Simulation summary

- Rb2LiLaH6 in Fm-3m, cubic, (111) surface: r²SCAN ionization potential 3.6 eV